* AlCl₃ in C2/m, monoclinic, 2D sheet, 4-layer: r²SCAN+D3(BJ) hole effective mass (harmonic mean over directions) 1.821 m_e
* WSSe in R3m, rhombohedral, 2D sheet, 1 ML: PET-OMat-S+D3(BJ) (machine-learned potential) cleaving energy 0.54 J/m^2
* BiCdS₂Br in C2/m, monoclinic: PBE0 computed E_gap 3.23 eV
* (101) Co₂B surface in I4/mcm, tetragonal, film 8.0 angstroms in thickness: GGA-PBEsol magnetic moment 0.66 μ_B/atom
* PdCo in R-3m, rhombohedral: MACE-MPA-0 (machine-learned potential) cell volume per atom 13.5 Å³ per atom
* (100) Pd₂CaAs₂ surface in I4/mmm, tetragonal, film 6.4 angstroms in thickness: PET-OMAD-S (machine-learned potential) γ_surf 0.83 J/m^2
* Y₁₀Ge₃Si₃ in P-62m, hexagonal, neutral Y interstitial (Yᵢ), supercell size: 32 atoms, reference: pure elements: PET-MAD-S 1.6 (machine-learned potential) defect formation energy 3.30 eV
* Al2TeSe, sheet: HSEsol (remark: doubtful) conduction band minimum below the vacuum level 3.53 eV